Interstitial Zn in 4H-carborundum (4H polytype, neutral, 1e20 defects/cm³, 300 K, relaxation-time approximation) was studied in r²SCAN + T-matrix and Boltzmann transport (remark: this method missed its lab check), where its frequency at which the cumulative κL reaches 50% of its total equals 2.4 THz and its phonon mean free path (MFP) at which cumulative κ reaches 50% of the total equals 770 nm. Within HSE06 (partly with r²SCAN force constants) + T-matrix and Boltzmann transport, Cl on O's site in α-Ga2O3 (R-3c) (charge +1, no free-carrier scattering, 1e20 defects/cm³, 300 K, relaxation-time approximation) (remark: the same calculation in r2SCAN missed its lab check on dopants that give free carriers; the defect's scattering is probably a little low) is found to have a frequency at which the cumulative κL reaches 50% of its total of 2.5 THz and a phonon mean free path (MFP) at which cumulative κ reaches 50% of the total of 58 nm. Ni on the Ga site in gallium mononitride (charge -1, 2 unpaired electrons, no free-carrier scattering, 1e20 defects/cm³, 300 K, relaxation-time approximation) was studied in PBEsol (partly with r²SCAN force constants) + T-matrix and Boltzmann transport (remark: the same calculation in r2SCAN missed its lab check on dopants that give free carriers; the defect's scattering is probably a little low; leaves out scattering by the defect's spin or reorientation; from a small supercell, whose images affect the defect strongly; sensitive to a small gap between the defect's levels), where its frequency at which the cumulative κL reaches 50% of its total equals 2.5 THz and its phonon mean free path (MFP) at which cumulative κ reaches 50% of the total equals 220 nm. Substitutional Nb in germanium (neutral, 1 unpaired electron, Nb relaxed off the site, like an interstitial beside a vacancy, 1e20 defects/cm³, 300 K, relaxation-time approximation) was studied in r²SCAN + T-matrix and Boltzmann transport (remark: this method missed its lab check; leaves out scattering by the defect's spin or reorientation; rough, as its electronic state depends on the k-points), where its frequency at which the cumulative κL reaches 50% of its total equals 0.83 THz and its phonon mean free path (MFP) at which cumulative κ reaches 50% of the total equals 1400 nm.